Simulation summary

At the r2SCAN+rVV10//rev-vdW-DF2 level, CH3OH adsorbed on the Mo(321) surface at an ethylbenzene precoverage of 1.2 nm⁻² (1.67 nm² cell, PhEt: ethylbenzene) (remark: the same calculation in rev-vdW-DF2 missed its lab check on clean surfaces) shows an adsorption energy (negative if bound) of -1.02 eV. At the optB88-vdW//rev-vdW-DF2 level, CH3OH* on dmpd-precovered Ru(0001) (1.3 dmpd/nm²) (1.59 nm² cell, dmpd: 2,4-dimethylpentadienyl) (remark: the same calculation in rev-vdW-DF2 missed its lab check on clean surfaces) shows an adsorption energy (negative if bound) of -0.65 eV. According to RPBE//rev-vdW-DF2, CO adsorbed on Al/Co-terminated CoAl(110) precovered with 6.6 CO per nm² (0.91 nm² cell) (remark: the same calculation in rev-vdW-DF2 missed its lab check on clean surfaces) has an adsorption energy (negative if bound) of -1.08 eV and a change in adsorption energy from the clean surface (positive if weaker) of 0.82 eV. According to r2SCAN+rVV10//rev-vdW-DF2, Al(N(CH3)2)2(MeCp) adsorbed on Al-terminated D023-ZrAl3(110) (remark: the same calculation in rev-vdW-DF2 missed its lab check) has an adsorption energy (negative if bound) of -3.21 eV and a formation energy (against Al(s), CH4(g), NH3(g) and H2(g)) of 7.82 eV.